DFT results

Compound	Symmetry	Case	Theory	Surface energy σ [J/m2]
Cs2Te2	Pbam	(100)-oriented surface	r2SCAN+rVV10	0.21